{"compound": "SrMg2P2", "space_group": "P-3m1, trigonal", "method": "r2SCAN", "electronic permittivity by r2SCAN": 6.81}
{"compound": "ZnBeTe2", "space_group": "I-42d, tetragonal", "method": "r2SCAN", "electronic permittivity by r2SCAN": 7.38}
{"compound": "CaAlB3O7", "space_group": "P3m1", "method": "r2SCAN", "electronic permittivity by r2SCAN": 3.08}
{"compound": "RbErMgBr6", "space_group": "P312", "method": "r2SCAN", "electronic permittivity by r2SCAN": 2.85}
{"compound": "CsTl3Sn4S6", "space_group": "P21, monoclinic", "method": "r2SCAN", "electronic permittivity by r2SCAN": 8.28}
{"compound": "tungsten trioxide", "space_group": "P2/c, monoclinic", "method": "r2SCAN", "electronic permittivity by r2SCAN": 5.23, "measured": "WO3 (P21/c): electronic permittivity 5 (300 K)"}
{"compound": "Be2PdO3", "space_group": "P42/mmc, tetragonal", "method": "r2SCAN", "electronic permittivity by r2SCAN": 4.97}
{"compound": "BeSiAs2", "space_group": "P-4m2, tetragonal", "method": "r2SCAN", "electronic permittivity by r2SCAN": 9.83}